orthorhombic Pt2ScGe (space group Cmcm) / HSE06 / density of states N(E) averaged over approximately EF ± 0.4 eV 0.207 states/eV per atom / shear modulus (VRH average) 73.32 GPa / VRH Young's modulus 192.8 GPa / highest zone-center phonon frequency of the computed cell 292.0 cm⁻¹ / ν_VRH 0.315 / longitudinal sound speed in the polycrystalline material 4.617 km s⁻¹
CdZn3S2Te2 (space group P-4m2), As substituting for S, 1 in 8 / rVV10 (remark: doubtful: it includes the strain energy of another functional's geometry) / substitution energy 1.95 eV
C54 TiSi2, potassium-on-titanium substitution, 12.5% K / r2SCAN / cell parameter a 4.804 Å / unit-cell parameter b 8.507 Å / cell length c 8.833 Å / avg. dopant–NN distance (10 neighbors) 2.960 Å / atomic volume change ΔΩ/Ω0 7.751 %
BaSrPdAg (space group F-43m), (110) surface, 16.2 Å film / r2SCAN / work function 2.16 eV